At the B3LYP-D4/C-PCM with no outer waters level, aqueous [Cu(C4H4O6)(H2O)3] (octahedral, doublet, ligand bound by 1 alcohol OH and 2 carboxyl O, protonated at alcohol O and coordinated alcohol O; ligand, in any protonation state: L-tartrate) shows a Cu-O(carboxy) bond length of 1.976 Å, a bond length from Cu to the ligand's alcohol OH of 2.377 Å, a d_min(Cu–OH2) of 2.042 Å and a longest Cu–water bond distance of 2.336 Å.
At the r²SCAN+rVV10 level, the band of the umbrella of CH3 bonded to Si (9 modes per cell) on trimethylsilylated amorphous SiO2 (2.1 OSiMe3 nm⁻², 2.1 OH nm⁻²) (simulation cell of 1.5 nm²) (remark: not checked against measurements; one small patch, and a learned potential made the glass) shows an integrated IR absorption intensity per cell, polarised along the surface normal of 60 km/mol.
At the transition-state theory on r²SCAN+rVV10 level, the reaction [C6H13S]* + HfCp(NMe2)3 → NMe2* + [C6H13S]Hf(C5H5)(NMe2)2 (HfCp(NMe2)3 = (cyclopentadienyl)tris(dimethylamido)hafnium) at a full inhibitor layer of hexanethiol (bound by HexSH → C6H13S* + ½ H2; 6.1 per nm²) on bare W(110) surface (surface cell area 1.48 nm², p = 10 Pa) (remark: not checked against measurements; from a constrained structure, not a true saddle; with estimated vibrations) shows a log10(A / s⁻¹) for the reaction from the adsorbed state at 250 °C of 8.2 and a log10 of the forward rate constant from the adsorbed state (s⁻¹) at 250 °C of -125.4.
According to r2SCAN meta-GGA, an interstitial In atom in Si-rich hydrogenated amorphous silicon nitride (a-SiN:H) containing 13 at.% H (charge state q = +1, arithmetic mean over cells) (remark: the glass is a bond-switching model; an electronic state is unsure) has a total spin magnetic moment at the top of the migration barrier of 0 μB, a shortest interatomic distance to In at the migration transition state of 2.18 Å and an E_strain(TS) of the amorphous host, migration of 1.80 eV.
According to r²SCAN+rVV10, the reaction O-[C6H15Si]* + MoO2Cl2 → O-MoOCl2(O[C6H15Si])* at a full inhibitor layer of butyl(dimethylamino)dimethylsilane (bound by SiMe2(nBu)(NMe2) + H* → SiC6H15* + C2H7N; 2.7 per nm²), less one molecule per cell, on a-Al2O3 with a surface OH coverage of 7.2 per nm² (supercell area of 1.11 nm²) (remark: an unconfirmed saddle; one patch of a glass that a learned potential made; the reference layer relaxed to a lower form; the slab has a lower form) has an atoms-in-molecules (AIM) charge of the reacting Si atom at the transition state of 2.97 e and an atoms-in-molecules (AIM) charge of the reacting Mo atom at the transition state of 2.56 e.
According to r2SCAN meta-GGA, the V_Si–H_i complex in sinoite (disilicon dinitride oxide) (charge -3, C1 symmetry, atom: the defect's H, with 1 O as neighbours) has an on-site force constant along the stiffest axis (all other atoms fixed) of 34.3 eV/Å², an on-site force constant along the intermediate principal axis (all other atoms fixed) of 3.59 eV/Å², a self-force constant along the softest principal axis with the rest of the lattice frozen of 1.33 eV/Å² and a harmonic zero-point energy difference (H minus D) of 81 meV.
At the r2SCAN meta-GGA level, an In atom (neighbours O at 2.12, 2.13, 2.13, 2.19, 2.25 and 2.28 Å; nearest metal In at 3.19 Å) in amorphous In-Ga oxide (In:Ga = 3:1) (defect-free, quenched sample 3) (remark: not checked against measurements; a learned potential made the glass) shows an initial-state contribution to the In 1s binding energy shift from the average over In atoms in the defect-free film of -0.33 eV.
At the transition-state theory on r²SCAN+rVV10 level, the reaction N-H* + Ti(NMe2)4 → N-Ti(NMe2)3* + HNMe2 (Ti(NMe2)4 = tetrakis(dimethylamido)titanium) at a full inhibitor layer of acetylacetone (enol) (bound by Hacac + NH2* → C5H7O2* + NH3; 3.4 per nm²), less one molecule per cell, on NH2/NH-terminated amorphous Si3N4 (4.3 NH2/nm², 4.3 NH/nm²) (surface cell area 1.16 nm², p = 10 Pa) (remark: not checked against measurements; a higher saddle may lie on the way; from a constrained structure, not a true saddle; its edge-sharing tetrahedra may be unusually reactive; one patch of a glass that a learned potential made; the slab has a lower form; with estimated vibrations) shows an Arrhenius activation energy of the reaction from the adsorbed state at 250 °C of 2.61 eV, a log10(A / s⁻¹) for the reaction from the adsorbed state at 250 °C of 13.1, a log10 of the forward rate constant from the adsorbed state (s⁻¹) at 250 °C of -12.1, a log10 of the backward rate constant (s⁻¹) at 250 °C of 10.1 and a log10 of the reactive sticking probability at 250 °C of -27.0.
At the ωB97M-V/SMD//B3LYP-D4 with 12 explicit outer waters level, the aqueous half-reaction [WO(OH)2(H2O)3]⁺ + e⁻ ⇌ [W(OH)4(H2O)2] (remark: the method's mean absolute error on like measurements is 0.19 V) shows a standard electrode potential relative to the standard hydrogen electrode (SHE) of -0.97 V.
According to ωB97M-V//PBE0-D3(BJ), the gas-phase reaction Cu(dmap)2 → Cu(CH3N(CH3)CH2CHO)(dmap) + CH3 (dmap: 1-dimethylamino-2-propoxide) (remark: not checked against measurements; a species has a lower, rearranged form) has a molar reaction enthalpy at 298 K of 278.9 kJ/mol.
According to scalar-relativistic MP2, an isolated neutral Na–Cs atom pair (zero of energy at infinitely separated atoms, lowest electronic state obtained) (remark: not checked against measurements; the basis may hold a barely bound electron too tightly) has an E_int at R = 0.35 Å of 3025.2 eV.
At the RPBE//rev-vdW-DF2 level, the net reaction RuO4(gas) + 8 HCOOH(gas) → Ru(solid) + 8 CO2(gas) + 4 H2(gas) + 4 H2O(gas) (remark: this method missed its lab check, putting depositions too far uphill) shows a ΔE_rxn (electronic) of -6.92 eV, a Gibbs free energy of reaction at 200 °C and 1 bar partial pressure of each gas of -11.66 eV, a Gibbs free energy of reaction at 300 °C and 1 bar partial pressure of each gas of -12.49 eV and a Gibbs free energy of reaction at 400 °C and 1 bar partial pressure of each gas of -13.32 eV.